Simulation summary

At the r2SCAN+rVV10 level, a gain peak (mostly the symmetric Si-H stretch of SiH3 bonded to Ge) in the infrared difference spectrum (after less before, reacting groups only, field normal to the surface, 20 cm-1 line width) of the step Si2H6(g) → SiH3* + SiH3* (at two bonded surface atoms (bare Ge and bare Ge)) on (110)-oriented silicon with hydrogen surface termination outside the reaction site (1.3 nm² surface cell) (remark: the product may have lower forms) shows a harmonic vibrational frequency of 2195 1/cm.
At the rev-vdW-DF2 level, the band of the O-H stretch of OH bonded to Si (2 modes per cell) at the reacting site before the step O-H* + Si(nPr)Cl3 → O-SiCl3* + C3H8 on α-cristobalite SiO2(101) with 4.9 single silanols per nm² (1.6 nm² cell) (remark: such values missed their lab check in r2SCAN+rVV10) shows an intensity-weighted mean harmonic frequency of 3622 1/cm.
According to rev-vdW-DF2, the band of the Al-O stretch of OH bonded to two Al (mixed with the motion of the slab's own bonds; 2 modes per cell) at the reacting site after the step O-H* + O-HfCl3* → (O)2HfCl2* + HCl (earlier: HfCl4 binds at O-H and loses Cl as HCl) on hydroxylated α-Al2O3(0001), with 15.3 bridging OH per nm² (1.4 nm² cell) (remark: such values missed their lab check in r2SCAN+rVV10; the product may have lower forms; less sure, as it couples to atoms that were held) has an intensity-weighted mean harmonic frequency of 653 1/cm.
At the r2SCAN+rVV10 level, the band of the antisymmetric Si-N stretch of NH bonded to two Si (one mode per cell) at the reacting site after the step N-H* + SiMe3Cl → N-SiMe2Cl* + CH4 on β-Si3N4(0001) with NH2 and NH coverages of 6.0 and 6.0 nm⁻² (1.5 nm² surface cell) (remark: such values missed their lab check in r2SCAN+rVV10; the product may have lower forms) shows a harmonic vibrational frequency of 1015 1/cm.
According to PBEsol, the band of the scissor of NH2 bonded to Al (2 modes per cell) at the reacting site before the step N-H* + SiMe3(NMe2) → N-SiMe3* + HNMe2 on AlN(10-10) with NH2 and H coadsorbed one per site on all first-layer Al and N atoms respectively (0.9 nm² surface cell) has an intensity-weighted mean harmonic frequency of 1497 1/cm.
According to PBEsol, the band of the umbrella of GeH3 bonded to Ge (one mode per cell) at the reacting site before the step GeH3* → GeH* + H2(g) (at the two atoms of one dimer (Ge-GeH3 and Ge-H)) on otherwise H-passivated Ge(001)-(2×1) surface (2.6 nm² surface cell) has a harmonic vibrational frequency of 728 1/cm.
According to r2SCAN, a pair made of a carbon antisite on the silicon site and a hydrogen interstitial in 4H-SiC (4H polytype, charge +1, Cs symmetry, local vibrational mode: the 6th highest of 6, mostly of atoms other than the defect's H and C, in a phonon gap) (remark: its lab check passed, but had no case like this) has a harmonic frequency of 658 1/cm and a harmonic frequency with one ¹²C atom 1.53 Å from the defect's C replaced by ¹³C of 646 1/cm.
At the rev-vdW-DF2 level, the band of the skeletal bend at C bonded to Mo and O (mixed with the skeletal bend at Mo bonded to five C and O; the 2nd highest in wavenumber of 3 such; one mode per cell) at the reacting site after the step Mo(CO)6 → Mo(CO)5* + CO on hydroxyl-terminated monoclinic HfO2(-111) with 2.3 terminal and 2.3 bridged OH per nm² (1.3 nm² surface cell) (remark: such values missed their lab check in r2SCAN+rVV10; the product may have lower forms) shows a harmonic vibrational frequency of 457 1/cm.